Within r²SCAN+rVV10, the 180° domain wall on the (10-10) plane in wurtzite CdSe ((10-10) inversion domain boundary, IDB* structure, εxx = εyy = -3% with z ∥ c) (remark: not checked against measurements; small changes of the gap are unreliable) is found to have a calculated band-gap energy (of a single domain, on the supercell's k-mesh) of 0.99 eV, a calculated band-gap energy (with the walls, on the supercell's k-mesh) of 1.03 eV, a valence band edge relative to the single-domain value of 0.01 eV and a conduction band edge relative to a single domain's of 0.04 eV.
orthorhombic LaNiSn (space group Pnma) (structure optimized with r2SCAN, axes chosen so that a > c > b) was studied in PBEsol + Boltzmann transport with a constant mean free path (remark: the same calculation in r2SCAN missed its lab check), where its weak-field ordinary Hall coefficient at 295 K with the magnetic field along the a axis equals 4.40 ×10⁻¹⁰ m³/C, its initial slope dρ_H/dB of the ordinary Hall resistivity for B ∥ b at 295 K (negative if electron-like) equals 2.35 ×10⁻¹⁰ m³/C, its ordinary Hall resistivity per unit field ρH/B at 295 K for weak B along c (negative for electron-like conduction) equals 1.45 ×10⁻¹⁰ m³/C and its low-field ordinary Hall constant at 295 K, averaged over field directions (positive if hole-like) equals 2.74 ×10⁻¹⁰ m³/C.
Within r²SCAN-D4//ωB97X-D3(BJ), the gas-phase dissociative electron attachment e⁻ + EtPO3H2 → PO(OH)2⁻ + C2H5 (parent molecule: ethylphosphonic acid) (remark: not checked against measurements) is found to have a 0 K thermochemical limit for the reaction of 1.37 eV.
The Na-Pt pair (Na_i–Pt_Si) in diamond cubic silicon (total spin moment of 1 μB in the 0 charge state and 0 μB in the -1 charge state) was studied in DD-r²SCAN (remark: the spin is unsure; such values missed their lab check), where its lattice relaxation energy in charge state 0, starting from the relaxed structure of charge state -1 equals 0.14 eV, its Huang-Rhys parameter for charge state 0, from the relaxed geometry of charge state -1 equals 7.1, its ħω_eff, charge state q = 0, along the 0/-1 configuration coordinate equals 19 meV, its lattice relaxation energy in charge state -1, starting from the relaxed structure of charge state 0 equals 0.12 eV, its Huang-Rhys parameter for charge state -1, from the relaxed geometry of charge state 0 equals 6.7 and its ħω_eff, charge state q = -1, along the 0/-1 configuration coordinate equals 18 meV.
gaseous Ni(EtCp)⁺ (triplet, cation of: (ethylcyclopentadienyl)nickel) was studied in ωB97X-D3(BJ) (remark: a ground state's spin is unsure), where its shortest distance from the central nickel atom to a ligand carbon atom equals 2.137 Å and its maximum Ni–C distance (central atom to ligand) equals 2.151 Å.
Within PBE0-D3(BJ)/SMD//B3LYP-D4, the aqueous cleavage of the Si-Ge bond of Si(GeH3)2(OH)-GeH3 (a cluster model of SiGe) by OH⁻ (3 further explicit waters, etchant at 1 mol/L, associative path) (remark: this method missed its lab check; ωB97M-V's barriers for Ge and SiGe are far above those from measured etch rates) is found to have a Gibbs free energy barrier at 25 °C (largest rise from the reactants or any preceding minimum) of 65.6 kJ mol⁻¹ and a base-10 logarithm of the per-bond Eyring rate in s⁻¹ at 25 °C and an etchant concentration of 1 mol L⁻¹ of 1.3.
The reaction As-As + H2O → As-OH + H-As of one molecule with one As-As bond in As2Se3 in the amorphous state (at one 2.55 Å bond picked as typical, with the attacked As bonded to 2 Se and 1 As, and the leaving As to 2 Se and 1 As at angles of 101° and 103° to the bond) was studied in r²SCAN on r²SCAN+rVV10 geometries (remark: the same calculation in r2SCAN+rVV10 missed its lab check on reaction energies; a learned potential made the glass; the attacked bond doesn't fully break), where its ΔrE relative to the infinitely separated molecule and glass, negative if exoergic equals 1.31 eV.
The reaction OH* + BuSH → SBu* + H2O (BuSH = butanethiol) on amorphous InGaZnO4 film surface with an areal OH density of 6.9/nm² (in-plane cell area 1.16 nm², pressure of the gas 10 Pa) was studied in transition-state theory on HSE06-D3(BJ)//r²SCAN+rVV10 (remark: r2SCAN+rVV10 missed its lab check on sticking probabilities; one patch of a glass that a learned potential made; the slab has a lower form), where its Arrhenius activation energy for reaction from the adsorbed state (250 °C) equals 0.24 eV, its decadic logarithm of the rate coefficient in s⁻¹ for reaction out of the adsorbed state at 250 °C equals 10.3 and its lg of the reactive collision probability at the surface at 250 °C equals -0.1.